Simulation summary

Formula & System & Functional & Remark & Intensity-weighted ⟨ν̃_harm⟩ [cm-1] \\
\hline
alpha-cristobalite SiO$_2$ (101) surface carrying 4.9 × 10¹⁴ single silanols/cm² & band of the Si-O stretch of OH bonded to Si (mixed with the motion of the slab's own bonds; 2 modes per cell) at the reacting site after the step O-H* + Si(nPr)Cl3 → O-SiCl3* + C3H8, 1.6 nm² cell & DFT (PBEsol) & such values missed their lab check in r2SCAN+rVV10; the product may have lower forms & 955 \\